Computed values

formula  system  method  remark  ⁷³Ge principal hyperfine coupling constant of smallest magnitude [MHz]  ⁷³Ge A-tensor principal component (second largest in magnitude) [MHz]  largest-magnitude principal value of the ⁷³Ge hyperfine tensor [MHz]
germanium-I  Ga–S defect pair (Ga<sub>Ge</sub>–S<sub>Ge</sub>), at the measured lattice, charge 0, spin 1/2, about C3v symmetry, nucleus: Ge with 4 Ge at 2.45 Å, 6.11 Å from the atom with the most spin, mean of 6 alike  HSE06 hybrid DFT  the cell is far too small for this state; sensitive to the k-mesh; the isotropic part lacks core polarization  -17.3  -17.5  -18.7